{"compound": "ZrHf3O8", "space_group": "No. 21", "method": "WC", "remark": "doubtful: it includes the strain energy of another functional's geometry", "E_form [eV per atom]": -3.57}
{"compound": "W2Nb2Se7Te", "space_group": "No. 6", "method": "DFT (LDA)", "remark": "doubtful: it includes the strain energy of another functional's geometry", "E_form [eV per atom]": -0.68}
{"compound": "In2AlAsSb2", "space_group": "No. 156", "method": "MACE-MPA-0 (machine-learned potential)", "E_form [eV per atom]": -0.13}
{"compound": "In2NSe", "space_group": "No. 166", "method": "PW91", "E_form [eV per atom]": -0.01}
{"compound": "Ga8Se7S", "space_group": "Cm", "method": "r²SCAN+D4", "remark": "doubtful: it includes the strain energy of another functional's geometry", "E_form [eV per atom]": -0.69}
{"compound": "YGa4AlN6", "space_group": "P3m1", "method": "PET-OMAD-S (machine-learned potential)", "E_form [eV per atom]": -0.82}
{"compound": "TiMoAl6", "space_group": "No. 123", "method": "DFT-PBEsol", "remark": "doubtful: it includes the strain energy of another functional's geometry", "E_form [eV per atom]": -0.36}
{"compound": "SrTiO3", "space_group": "Amm2", "method": "DFT (LDA)", "remark": "doubtful", "E_form [eV per atom]": -3.59, "measured": "SrTiO3 (Pm-3m): formation enthalpy = -1672.4 kJ/mol (298 K)"}
{"compound": "Ta2I2F11", "space_group": "No. 5", "method": "DFT (LDA)", "remark": "doubtful: it includes the strain energy of another functional's geometry", "E_form [eV per atom]": -2.92}
{"compound": "Pb3Hf2NbO9", "space_group": "No. 123", "method": "DFT (r2SCAN)", "E_form [eV per atom]": -2.61}
{"compound": "TiTa3", "space_group": "R-3m", "method": "MACE-MPA-0 (machine-learned potential)", "E_form [eV per atom]": 0.04}
{"compound": "CuAuClI", "space_group": "No. 25", "method": "PBE+D3(BJ)", "E_form [eV per atom]": -0.10}
{"compound": "TiMoSSe3", "space_group": "No. 156", "method": "rev-vdW-DF2", "remark": "doubtful: it includes the strain energy of another functional's geometry", "E_form [eV per atom]": -0.92}
{"compound": "NbWMo2", "space_group": "Fm-3m", "method": "DFT-PBEsol", "E_form [eV per atom]": -0.11}
{"compound": "SnGe3Se2Te2", "space_group": "Pm", "method": "DFT (r2SCAN)", "remark": "doubtful: it includes the strain energy of another functional's geometry", "E_form [eV per atom]": -0.14}
{"compound": "KFeTe2", "space_group": "No. 15", "method": "DFT (r2SCAN)", "remark": "doubtful: it includes the strain energy of another functional's geometry", "E_form [eV per atom]": -0.61}